Task: estimate the DFT-r2SCAN result for Ga3Ge (I4/mmm).
Answer: states at the Fermi level 0.37 per eV per atom

Task: estimate the DFT-r2SCAN result for CaScAu2 (P4/mmm).
Answer: states at the Fermi level 0.63 per eV per atom

Q: What does DFT-r2SCAN give for NiPd14Ag (Amm2)?
A: The states at the Fermi level is 1.03 per eV per atom.

Q: What does DFT-r2SCAN give for CaFeRhC2 (I-4m2)?
A: The states at the Fermi level is 0.28 per eV per atom.